We ran PBEsol on the (010) HfTiN surface in Cmmm (15.0 Å thick film) and found that its surface energy γ is 2.9 J m-2.
When the (010) Mg<sub>3</sub>Zn<sub>2</sub>O<sub>5</sub> surface in Immm (8.6 Å thick film) is calculated with SevenNet-0+D3(BJ) (machine-learned potential), the surface energy γ is 1.2 J m-2.
We ran MACE-MPA-0 (machine-learned potential) on the (11-20) surface of NiRu in R-3m (5.2 Å film) and found that its surface energy γ is 2.5 J m-2.
We ran EAM (force field) on the (111) alpha-Fe surface (6.5 Å thick film) and found that its surface energy γ is 2.0 J m-2. Experimentally, Fe (Im-3m) has a mean surface energy of 1.95 J/m².
We ran PBEsol on the (100) HfNiSi<sub>2</sub> surface in Pmn2<sub>1</sub> (3.9 Å thick film) (remark: doubtful: it includes the strain energy of another functional's geometry) and found that its surface energy γ is 1.8 J m-2.
When the (110) CrTiHfN<sub>3</sub> surface in I4mm (4.3 Å thick film) is calculated with LDA (remark: doubtful: it includes the strain energy of another functional's geometry), the surface energy γ is 1.7 J m-2.
We ran PBE on the (100) TaV surface in Cmmm (9.6 Å thick film) and found that its surface energy γ is 2.4 J m-2.
When the (11-20) ZrTiN<sub>2</sub> surface in R-3m (7.8 Å thick film) is calculated with LDA (remark: doubtful: it includes the strain energy of another functional's geometry), the surface energy γ is 3.2 J m-2.